Computed values

| crystal | symmetry | theory | permittivity at 633 nm (ε1) | permittivity at 633 nm (ε2) |
|---|---|---|---|---|
| ZnY5Si2 | I4/mcm | r²SCAN | -1.8 | 11 |